According to MACE-MPA-0 (machine-learned potential), YScAlN<sub>3</sub> (No. 6) has an energy of formation of -1.46 eV/atom.